Calculated properties

[BEEF-vdW] Zn₂Sn₄Pb₂SeS₇ [P1]: electron effective mass = 0.29 electron masses
[HSE] Pd₂Ca₆Ge [P31m], neutral vacancy on the Pd sublattice, supercell of 27 atoms: density of states within about 0.4 eV of the Fermi level = 0.467 states/eV per atom
[GGA-PBEsol] SnAu₂BaS₄ [C222₁], vanadium on the Sn site, sublattice concentration 1/4: net spin moment of the cell = 1 μB, largest spin moment on one atom = 0.884 μB
[GGA-PBEsol] Y₈Si₃Ge₅O₂₈ [P1]: electron effective mass = 0.51 electron masses
[rMS-RPBEl] GaTi₃O₆ [R3]: magnetic moment = 0.3 μB per atom
[PET-OMat-S+D3(BJ) (machine-learned potential)] Zn₃CdTe₄ [P1], Ga on the Cd site, sublattice concentration 1/4: substitution energy = 0.5 eV
[TASK] CrRbC₂O₆ [R-3], neutral vacancy on the Cr sublattice, supercell of 40 atoms: net spin moment of the cell = 6.019 μB, largest spin moment on one atom = 2.672 μB
[AM05] AlTi₃O [Cmcm], neutral Al-on-Ti antisite defect (15-fold site), 30 atoms per supercell, pure elements as reference (remark: doubtful: it includes the strain energy of another functional's geometry): formation energy = 1.1 eV
[HSE] NbTaSr₃O₈ [R3m]: density = 5.354 g/cm³, mean distance to the nearest neighbour = 1.982 Å, lattice constant a = 5.976 Å, lattice constant c = 20.00 Å, mean distance from Ta to its 4 nearest neighbours = 1.847 Å, mean distance from Nb to its 4 nearest neighbours = 1.837 Å
[r²SCAN] YNiSi [I41md]: lattice constant a = 3.997 Å, lattice constant c = 13.55 Å
[GGA-PBEsol] Al₃Fe₄Ta [P4/mmm], neutral vacancy on the Al sublattice (next to 5 Al, 8 Fe and 1 Ta), supercell of 32 atoms (remark: doubtful: the cells may be in different spin or electronic states, so their differences needn't come from the stated change): density of states within about 0.4 eV of the Fermi level = 0.791 states/eV per atom, spin polarisation near the Fermi level = 2.02 %, net spin moment of the cell = 4.864 μB
[DFT-LDA] Ti3Mo3Ge2Si [P-62m], (10-10) surface, 18.1 Å film: work function = 4.4 eV
[HSE] MoV₃(010) surface [Cmcm], 16.8-Å-thick slab: work function = 4.8 eV
[HSE] Bi2Ge3O9 [P63/m], In substituting for Ge, 1 in 6: calculated widest gap near the Fermi level = 4.188 eV, calculated gap between filled and empty levels = 0.000 eV
[r2SCAN+rVV10] Hg₃CdSe₄ [I-42m], Bi on the Se site, sublattice concentration 1/16 (remark: doubtful: it includes the strain energy of another functional's geometry): substitution energy = 1.7 eV
[HSE] Al₄Ga₂La(100) surface [Cmmm], 4.2-Å-thick slab: calculated band gap = 0.0 eV
[GGA-PBEsol] Bi₃In₂Ca₂ [C2/m]: formation energy = -0.4 eV per atom
[DFT-LDA] Pt₂BaAs₂(100) surface [I4/mmm], 6.7-Å-thick slab (remark: doubtful): density of states within about 0.2 eV of the Fermi level = 0.512 states/eV per atom
[HSE06+D3] Bi₆Se₂S₄Te₃ [Cm]: energy of mixing from Bi2Se2Te and Bi2S2Te in the R-3m structure = 0.755 meV/atom
[MACE-MPA-0 (machine-learned potential)] TaZr₂HfN₄ [P3m1], neutral vacancy on the Zr sublattice (site 2 of 2), 32 atoms per supercell, pure elements as reference: formation energy = 3.5 eV
[GGA-PBEsol] LaRhGe2 [Cmcm], (001) surface, 6.5 Å film: work function = 4.0 eV
[r2SCAN+D3(BJ)+SOC] Sn₅S₆Se₄ [P-3m1], neutral vacancy on the Se sublattice (site 2 of 2), 45 atoms per supercell, pure elements as reference (remark: doubtful: it includes the strain energy of another functional's geometry): formation energy = 1.5 eV
[r²SCAN] NiCoFe(110) surface [P4/mmm], 6.9-Å-thick slab: density of states within about 0.2 eV of the Fermi level = 0.772 states/eV per atom, spin polarisation near the Fermi level = -59.78 %, largest spin moment on one atom = 3.137 μB
[GGA-PBEsol] Co₁₀WCr [Cm] (remark: doubtful: it relaxed to a cell whose proportions differ from the given one's by over 8%): formation energy = 0.0 eV per atom
[GGA-PBEsol] VSnS4 [P21/c], (001) surface, 6.2 Å film: electron affinity = 4.7 eV
[MS-B86bl] Al₅Ag₄ [P-1]: density of states within about 0.2 eV of the Fermi level = 0.289 states/eV per atom
[DFT-LDA] Al₃IrHf₂ [R-3m], neutral Al-on-Hf antisite defect, supercell of 24 atoms: density of states within about 0.4 eV of the Fermi level = 0.628 states/eV per atom
[TM] CoCrP [Pnma]: density of states within about 0.4 eV of the Fermi level = 0.872 states/eV per atom, spin polarisation near the Fermi level = 40.47 %, largest spin moment on one atom = 1.641 μB
[r²SCAN] A15 PdV₃, Fe on the Pd site, 25% Fe doping: lattice constant a = 4.741 Å, mean distance from the doped site to its 12 nearest neighbours = 2.576 Å, change in volume per atom = -2.503 %
[r²SCAN] Rh₃FeSc₄(100) surface [I4/mmm], 4.5-Å-thick slab: magnetic moment = 0.3 μB per atom
[GGA-PBEsol] WIr2Al8 [Immm], (001) surface, 11.0 Å film: work function = 4.8 eV
[r²SCAN] Au₆PdMg(110) surface [Fmmm], 7.0-Å-thick slab: surface energy = 1.0 J/m²